## tetragonal Al4YNaSi4 (space group P4/mmm, tetragonal), no spin
r2SCAN results
density: 3.02 g/cm³
cohesive energy: 3.98 eV/atom
states at Fermi level: 0.379 per eV per atom

## AlV3O6F2 (space group C2/m)
Boltzmann equation in the hybrid HSE06 results
remark: without scattering by spins
ratio of the lattice thermal conductivity in HSE06 at 300 K in the best direction to that in the worst: 2.1
lattice thermal conductivity in HSE06 at 300 K in the worst direction: 16.24 W/(m K)
mean lattice thermal conductivity at 300 K by the Boltzmann equation in HSE06: 25.31 W/(m K)

## IrVO4 (space group I41md), no spin
r²SCAN+U results
volume: 10.3 Å³ per atom

## orthorhombic NiLaC2 (102) (space group Amm2, orthorhombic), no spin
r2SCAN results
surface energy: 1.22 J/m²